Simulation summary

Compound, Symmetry, Theory, Mean nearest-neighbour distance of Br [angstrom], Mean nearest-neighbour distance of Cl [angstrom]
Ba₂H₂BrCl₃, Pm, r2SCAN, 3.214, 2.926